Computed values

ZrHfO4 (space group Pc), pair made of a lanthanum substitutional on zirconium and a tungsten substitutional on hafnium, polar orthorhombic phase, Hf and Zr in alternate (001) planes, charge -1, spin 1, about C1 symmetry, nucleus: O with 1 W at 2.10 Å, 2 Zr at 2.15 to 2.32 Å and 1 Hf at 2.21 Å, 2.1 Å from the atom with the most spin by HSE06 hybrid DFT => principal ¹⁷O hyperfine value (smallest in size) 0.58 MHz, principal ¹⁷O hyperfine value (middle in size) -1.93 MHz, principal ¹⁷O hyperfine value (largest in size) 4.94 MHz, core-polarization part of the isotropic ¹⁷O hyperfine coupling 1.20 MHz
cubic Y2O3 (space group Ia-3), pair made of a calcium substitutional on yttrium and a calcium substitutional on yttrium, charge -1, spin 1/2, on the Y site with 6 O at a mean 2.28 Å and the Y site with 6 O at a mean 2.28 Å, about C1 symmetry, nucleus: O with 3 Y at 2.24 to 2.27 Å and 1 Ca at 2.38 Å, 2.98 Å from the atom with the most spin by HSE06 hybrid DFT (remark: this charge is never the stable one) => principal ¹⁷O hyperfine value (smallest in size) 1.33 MHz, principal ¹⁷O hyperfine value (middle in size) 1.38 MHz, principal ¹⁷O hyperfine value (largest in size) -18.0 MHz, core-polarization part of the isotropic ¹⁷O hyperfine coupling 5.32 MHz
θ-Al2O3 (space group C2/m), F on O's site next to F on O's site, charge -1, spin 1/2, on the O site with 3 Al at a mean 1.83 Å and the O site with 3 Al at a mean 1.79 Å, about C1 symmetry, nucleus: O with 3 Al at 1.79 to 1.84 Å, 3.36 Å from the atom with the most spin by HSE06 hybrid DFT => principal ¹⁷O hyperfine value (smallest in size) -44.3 MHz, principal ¹⁷O hyperfine value (middle in size) -44.9 MHz, principal ¹⁷O hyperfine value (largest in size) -56.9 MHz, core-polarization part of the isotropic ¹⁷O hyperfine coupling 2.12 MHz
monoclinic HfO2 (space group P21/c), Al on Hf's site next to Nb on Hf's site, charge -1, spin 1/2, about C1 symmetry, nucleus: O with 2 Hf at 2.04 to 2.11 Å and 1 Nb at 2.06 Å, 2.06 Å from the atom with the most spin by HSE06 hybrid DFT => principal ¹⁷O hyperfine value (smallest in size) 3.59 MHz, principal ¹⁷O hyperfine value (middle in size) 4.32 MHz, principal ¹⁷O hyperfine value (largest in size) -5.19 MHz, core-polarization part of the isotropic ¹⁷O hyperfine coupling 0.79 MHz
beta-Ga2O3, pair made of a beryllium substitutional on gallium and a chlorine substitutional on oxygen, charge +1, spin 1/2, on the Ga site with 4 O at a mean 1.84 Å and the O site with 3 Ga at a mean 1.91 Å, about C1 symmetry, nucleus: O with 1 Be at 1.68 Å and 2 Ga at 1.94 to 2.10 Å, with the most spin by HSE06 hybrid DFT => principal ¹⁷O hyperfine value (smallest in size) 28.9 MHz, principal ¹⁷O hyperfine value (middle in size) 30.5 MHz, principal ¹⁷O hyperfine value (largest in size) -275 MHz, core-polarization part of the isotropic ¹⁷O hyperfine coupling 87.3 MHz
MgO, pair made of a titanium substitutional on magnesium and hydrogen in an interstitial position, charge 0, spin 1/2, about Cs symmetry, nucleus: O with 5 Mg at 2.11 to 2.12 Å and 1 Ti at 2.18 Å, 2.18 Å from the atom with the most spin by HSE06 hybrid DFT => principal ¹⁷O hyperfine value (smallest in size) -3.23 MHz, principal ¹⁷O hyperfine value (middle in size) 3.89 MHz, principal ¹⁷O hyperfine value (largest in size) 4.14 MHz, core-polarization part of the isotropic ¹⁷O hyperfine coupling 0.94 MHz
anatase (TiO2), pair made of a nitrogen substitutional on oxygen and an yttrium substitutional on titanium, charge +1, spin 1/2, about Cs symmetry, nucleus: O with 3 Ti at 1.91 to 1.99 Å, 2.7 Å from the atom with the most spin, mean of 2 alike by HSE06 hybrid DFT => principal ¹⁷O hyperfine value (smallest in size) -1.77 MHz, principal ¹⁷O hyperfine value (middle in size) -2.29 MHz, principal ¹⁷O hyperfine value (largest in size) -10.4 MHz, core-polarization part of the isotropic ¹⁷O hyperfine coupling 2.09 MHz
rutile SnO2 (space group P42/mnm), zinc substitutional on tin, charge -1, spin 1/2, about Cs symmetry, nucleus: O with 2 Sn at 2.13 to 2.16 Å and 1 Zn at 2.28 Å, with the most spin by HSE06 hybrid DFT => principal ¹⁷O hyperfine value (smallest in size) 81.3 MHz, principal ¹⁷O hyperfine value (middle in size) 83.4 MHz, principal ¹⁷O hyperfine value (largest in size) -317 MHz, core-polarization part of the isotropic ¹⁷O hyperfine coupling 114 MHz
rutile GeO2 (space group P42/mnm), Fe on Ge's site, charge +1, spin 3/2, about D2h symmetry, nucleus: O with 1 Fe at 1.88 Å and 2 Ge at 1.91 Å, 1.88 Å from the atom with the most spin, mean of 2 alike by HSE06 hybrid DFT => principal ¹⁷O hyperfine value (smallest in size) -4.90 MHz, principal ¹⁷O hyperfine value (middle in size) 5.15 MHz, principal ¹⁷O hyperfine value (largest in size) -11.8 MHz, core-polarization part of the isotropic ¹⁷O hyperfine coupling -0.97 MHz
monoclinic ZrO2, pair made of a tantalum substitutional on zirconium and an yttrium substitutional on zirconium, charge +1, spin 1/2, about C1 symmetry, nucleus: O with 1 Ta at 1.91 Å, 1 Zr at 2.22 Å and 1 Y at 2.23 Å, 2.86 Å from the atom with the most spin by HSE06 hybrid DFT => principal ¹⁷O hyperfine value (smallest in size) -0.39 MHz, principal ¹⁷O hyperfine value (middle in size) -0.70 MHz, principal ¹⁷O hyperfine value (largest in size) -14.4 MHz, core-polarization part of the isotropic ¹⁷O hyperfine coupling 3.79 MHz
hafnon (HfSiO4), pair made of an aluminum substitutional on silicon and a titanium substitutional on hafnium, charge +1, spin 1, about C1 symmetry, nucleus: O with 1 Al at 1.80 Å and 2 Hf at 2.20 to 2.36 Å, with the most spin by HSE06 hybrid DFT => principal ¹⁷O hyperfine value (smallest in size) 38.4 MHz, principal ¹⁷O hyperfine value (middle in size) 39.3 MHz, principal ¹⁷O hyperfine value (largest in size) -149 MHz, core-polarization part of the isotropic ¹⁷O hyperfine coupling 52.7 MHz
quartz (SiO2) (space group P3221), pair made of a hafnium substitutional on silicon and a sulfur substitutional on oxygen, charge +1, spin 1/2, about C1 symmetry, nucleus: O with 2 Si at 1.62 Å, 3.25 Å from the atom with the most spin by HSE06 hybrid DFT => principal ¹⁷O hyperfine value (smallest in size) -5.16 MHz, principal ¹⁷O hyperfine value (middle in size) -5.18 MHz, principal ¹⁷O hyperfine value (largest in size) -11.4 MHz, core-polarization part of the isotropic ¹⁷O hyperfine coupling 1.43 MHz
ZnO, pair made of a silver substitutional on zinc and a tin substitutional on zinc, charge +2, spin 1/2, about C1 symmetry, nucleus: O with 3 Zn at 1.95 to 2.00 Å and 1 Ag at 2.03 Å, 2.03 Å from the atom with the most spin by HSE06 hybrid DFT => principal ¹⁷O hyperfine value (smallest in size) 5.00 MHz, principal ¹⁷O hyperfine value (middle in size) 5.09 MHz, principal ¹⁷O hyperfine value (largest in size) -90.4 MHz, core-polarization part of the isotropic ¹⁷O hyperfine coupling 27.4 MHz